amorphous SiO2 with 4.1 F per nm², surface Si atom (bonded to 3 O, and to N of the adsorbate; 1.4 Å below the adsorbate-free surface's top heavy atom) beside reacted Mo(NMe2)4 (inserted into a surface Si-O bond), coverage 0.69 per nm² / PBEsol ΔSCF on r2SCAN+rVV10 geometries (remark: its lab check passed, but had no case like this; one small patch, and a learned potential made the glass; the surface is metastable, as it has a lower form; other products may be lower) / binding energy Eb of the silicon 2p3/2 level with respect to the vacuum level of the surface without adsorbates (calibrated to one measured line) 108.71 eV / Si 2p3/2 CLS relative to the substrate component -0.54 eV